Compound; Space group; experiment; Functional; Result
monoclinic Cs4O5Rb2Zn2; Cm; -; r2SCAN shifted to the HSE06 gap; "onset of direct absorption at 1 per μm 3.23 eV; calculated onset above band gap 0.17 eV; onset of direct absorption at 10 per μm 3.85 eV; direct absorption at 589 nm 0.00 per μm; efficiency of an ideal solar cell 0.5 μm thick by direct absorption 2.5 %"
monoclinic I5Rb2V; Cm; -; r2SCAN+U+rVV10; volume 44.7 Å³ per atom
Ce2CrIrP2O2; P-4m2; -; r2SCAN; "resistivity times mean free path along worst axis 62.7 ×10⁻¹⁶ Ω m²; spin polarisation of current -38 %"
orthorhombic GeLi2MgSe4; Pmn21; GeLi2MgSe4 (orthorhombic): density 3.686 g/cm³ (single crystal, 153 K, calculated from X-ray cell); r2SCAN; "energy above hull 0.0 meV/atom; cohesive energy 3.41 eV/atom; density 3.65 g/cm³"